{"compound": "PdPt2RhSc4", "space_group": "R-3m, #166", "system": "Zn-for-Pt substitution (ZnPt), sublattice concentration 1/8", "method": "PET-OMat-S (machine-learned potential)", "substitution energy [eV]": 1.74}
{"compound": "Y8Bi3SbTe4", "space_group": "R-3m", "system": "neutral Te vacancy (site 1 of 2), 32-atom cell", "method": "r2SCAN", "electronic density of states near the Fermi level (within about 0.4 eV) [states/eV per atom]": 0.424}
{"compound": "Ba2CaIn2Sb4", "space_group": "C2/m", "method": "PBEsol", "V/N [A^3/atom]": 31.9}
{"compound": "ordered Ta2Ge0.5Si0.5", "system": "(101) film, ca. 8 Å thick", "method": "BEEF-vdW", "workfunction [eV]": 4.27}
{"compound": "Zr2TaNb3N2", "space_group": "Imma", "method": "HSE06", "V/N [A^3/atom]": 15.2}
{"compound": "In3PdZr12", "space_group": "P4/mmm, #123", "system": "Ti-for-Zr substitution (TiZr) (site 3 of 5), with 8.33% titanium", "method": "r2SCAN+SOC", "electronic density of states near the Fermi level (within about 0.4 eV) [states/eV per atom]": 1.010}
{"compound": "ZrHg3Se2Br6(001)", "space_group": "P21/c, #14", "system": "slab thickness = 6.8 Å", "method": "HSE06", "electron affinity (EA) [eV]": 3.56}
{"compound": "Pd3MgCa2Sb4", "space_group": "P-4m2, #115", "system": "Cd-for-Ca substitution (CdCa), sublattice concentration 1/8", "method": "SG4", "remark": "doubtful: it includes the strain energy of another functional's geometry", "substitution energy [eV]": 2.82}
{"compound": "Ni5Pd(11-20)", "space_group": "P-6m2, #187", "system": "slab thickness = 3.8 Å", "method": "r2SCAN", "electronic density of states near the Fermi level (within about 0.2 eV) [states/eV per atom]": 0.899, "DOS spin polarization near EF [%]": -64.41, "largest local spin magnetic moment μ_spin [μB]": 0.962}
{"compound": "ordered W0.5Mo0.5S0.5Se1.5", "space_group": "P21/m, #11", "system": "neutral W antisite on the Mo site (WMo), 24-atom supercell, elemental reference states", "method": "HSE06+D3(BJ)", "remark": "doubtful: it includes the strain energy of another functional's geometry", "formation enthalpy [eV]": 0.31}
{"compound": "Ni4MnCr", "space_group": "Amm2, #38", "method": "MACE-MPA-0 (machine-learned potential)", "G_VRH [GPa]": 72.13, "aggregate Young's modulus Y (VRH) [GPa]": 185.3, "highest phonon frequency at q = 0 for the cell used in the calculation [cm^-1]": 252.3, "ν (Hill average)": 0.284, "polycrystalline longitudinal elastic wave velocity vl [km/s]": 5.331, "aggregate shear-wave velocity VS [km/s]": 2.925}
{"compound": "Ni3ZrGe2", "space_group": "P63/mmc, #194", "method": "HSE06", "electronic density of states near the Fermi level (within about 0.4 eV) [states/eV per atom]": 0.452}
{"compound": "ordered AuBr0.5I0.5", "space_group": "P42cm, #101", "system": "sheet, 4 ML", "method": "LDA", "computed energy gap [eV]": 0.35}
{"compound": "RaAs2O6(10-11)", "space_group": "P-31m, #162", "system": "slab thickness = 10.4 Å", "method": "optB86b-vdW", "remark": "doubtful: it includes the strain energy of another functional's geometry", "surface energy γ [J/m^2]": 0.71}
{"compound": "Ca3Ni2Ga3", "space_group": "C2/m", "system": "(010) surface, 4.1 Å film", "method": "r2SCAN", "computed energy gap [eV]": 0.00}
{"compound": "Y6Co3PdAu2C3", "space_group": "C2/m", "method": "r2SCAN", "E_form [eV per atom]": -0.64}
{"compound": "CuCo4Ti", "space_group": "F-43m, #216", "system": "neutral Cu vacancy (VCu), 24-atom simulation cell", "method": "r2SCAN+rVV10", "remark": "doubtful", "electronic density of states near the Fermi level (within about 0.4 eV) [states/eV per atom]": 0.880, "DOS spin polarization near EF [%]": -55.33, "total magnetic moment per cell [μB]": 22, "largest local spin magnetic moment μ_spin [μB]": 1.768}
{"compound": "Ta2NiS6", "space_group": "C2/m, #12", "method": "BEEF-vdW", "remark": "doubtful: it includes the strain energy of another functional's geometry", "E_form [eV per atom]": -0.86}
{"compound": "CuPdSc", "space_group": "Cmcm, #63", "system": "neutral Pd antisite on the Cu site (PdCu), 36-atom supercell, elemental reference states", "method": "PET-OMat-S (machine-learned potential)", "formation enthalpy [eV]": -0.71}
{"compound": "ordered In0.6Al0.4N", "space_group": "Imm2, #44", "system": "neutral In vacancy (VIn) (site 2 of 2), 30-atom simulation cell", "method": "HSE06", "computed widest band gap in the vicinity of the Fermi level [eV]": 1.130, "computed E_gap (HOMO-LUMO) [eV]": 1.130, "total magnetic moment per cell [μB]": 3, "largest local spin magnetic moment μ_spin [μB]": 0.731, "experimental value": "In0.6Al0.4N (alloy, P63mc): optical gap = 2.3 eV (film, 298 K, apparent gap, high residual carrier concentration, optical transmittance)"}
{"compound": "InGa5Te4S2", "space_group": "Cm", "system": "sheet, 3 layers", "method": "HSE06+D3(BJ)", "computed minimum direct energy gap [eV]": 1.770, "orientationally averaged effective hole mass (harmonic average) [mₑ]": 3.822}
{"compound": "In4AgPd3Ba2", "space_group": "C222, #21", "system": "neutral Pd vacancy (VPd) (4-fold site), 30-atom supercell, elemental reference states", "method": "SevenNet-l3i5 (machine-learned potential)", "remark": "doubtful: it relaxed to a cell whose proportions differ from the given one's by over 8%", "formation enthalpy [eV]": 1.02}
{"compound": "AlAuHf", "space_group": "P-6m2, #187", "system": "neutral Al antisite on the Au site (AlAu), 36-atom simulation cell", "method": "PBEsol", "electronic density of states near the Fermi level (within about 0.4 eV) [states/eV per atom]": 0.480}
{"compound": "Sn3Pd2Y3", "space_group": "P-62m, #189", "method": "HSE06", "remark": "doubtful: it includes the strain energy of another functional's geometry", "E_form [eV per atom]": -0.97}